Calculated properties

r2SCAN on HSE06 geometries run on monoclinic HfO2 (P21/c), F on O's site next to Nb on Hf's site, charge -1, spin 1/2, on the O site with 3 Hf at a mean 2.08 Å, about C1 symmetry, nucleus: Hf with 7 O at 2.01 to 2.29 Å, 4.01 Å from the atom with the most spin (remark: hardly checked against measurements for such a metal; this charge is never the stable one; the isotropic part lacks core polarization) finished: isotropic hyperfine coupling constant of ¹⁷⁷Hf = 6.10 MHz, ¹⁷⁷Hf anisotropic hyperfine parameter b (A∥ = a + 2b) = 0.19 MHz
HSE06 run on HfO4Zr (Pc), interstitial H atom neighboring Al on the Hf site, polar orthorhombic phase, Hf and Zr in alternate (001) planes, charge +1, spin 1/2, about C1 symmetry, nucleus: Hf with 7 O at 2.08 to 2.22 Å, 2.13 Å from the atom with the most spin (remark: a lower, rearranged state exists; the isotropic part lacks core polarization) finished: isotropic hyperfine coupling constant of ¹⁷⁷Hf = -23.2 MHz, ¹⁷⁷Hf anisotropic hyperfine parameter b (A∥ = a + 2b) = -0.77 MHz
PBEsol on HSE06 geometries run on zircon-type HfO4Si, P on the Si site neighboring B on the Si site, charge -1, spin 1/2, about C1 symmetry, nucleus: Hf with 8 O at 2.11 to 2.27 Å, 3.48 Å from the atom with the most spin (remark: this charge is never the stable one; the isotropic part lacks core polarization) finished: isotropic hyperfine coupling constant of ¹⁷⁷Hf = -6.03 MHz, ¹⁷⁷Hf anisotropic hyperfine parameter b (A∥ = a + 2b) = 0.45 MHz
HSE06 run on cubic O3Y2 (Ia-3), missing O atom neighboring Hf on the Y site, charge 0, spin 1/2, on the Y site with 6 O at a mean 2.28 Å, about C1 symmetry, nucleus: Hf with 5 O at 2.06 to 2.23 Å, part of the defect, 4.1 Å from the atom with the most spin (remark: hardly checked against measurements for such a metal; the isotropic part lacks core polarization) finished: isotropic hyperfine coupling constant of ¹⁷⁷Hf = 52.3 MHz, ¹⁷⁷Hf anisotropic hyperfine parameter b (A∥ = a + 2b) = 1.88 MHz